Simulation summary

r²SCAN predicts that monoclinic Zn9Ni3Sr (C2/m) has a second-order elastic constant C44 of 71.7 GPa, a second-order elastic constant C55 of 22.9 GPa, a second-order elastic constant C66 of 26.8 GPa, a second-order elastic constant C15 of 4.1 GPa, a second-order elastic constant C25 of 0.8 GPa and a second-order elastic constant C35 of -4.3 GPa. r²SCAN gives Rb2C2 (Pnma) a second-order elastic constant C11 of 27.3 GPa, a second-order elastic constant C12 of 12.8 GPa, a second-order elastic constant C13 of 17.5 GPa, a second-order elastic constant C22 of 31.1 GPa, a second-order elastic constant C23 of 14.5 GPa and a second-order elastic constant C33 of 29.8 GPa. r²SCAN gives tetragonal ZnAuMg2Ba (I4mm) a second-order elastic constant C11 of 56.6 GPa, a second-order elastic constant C12 of 32.2 GPa, a second-order elastic constant C13 of 35.7 GPa, a second-order elastic constant C33 of 60.3 GPa, a second-order elastic constant C44 of 21.8 GPa and a second-order elastic constant C66 of 10.3 GPa. r²SCAN gives tetragonal AgY8Ge5 (I-4) a second-order elastic constant C11 of 131 GPa, a second-order elastic constant C12 of 41.6 GPa, a second-order elastic constant C13 of 34.2 GPa, a second-order elastic constant C33 of 143 GPa, a second-order elastic constant C44 of 30.9 GPa and a second-order elastic constant C66 of 16.9 GPa.